DFT results

BaPtSb (space group P-6m2), (10-10) surface, ending in half a plane of Pt over Sb / r2SCAN+rVV10 / electron work function: 4.85 eV
Ag4Mg2Ba(101) slab (space group I4/mmm), outermost layer Mg, subsurface 2 Ag / DFT (r2SCAN) / electron work function: 3.59 eV
AlMo2W(010) slab (space group Ama2), outermost layer WMo, subsurface 2 Mo / DFT (r2SCAN) / electron work function: 3.94 eV
V5Te8(20-1) slab (space group C2/m), outermost layer V, subsurface Te / r2SCAN+rVV10 / electron work function: 3.88 eV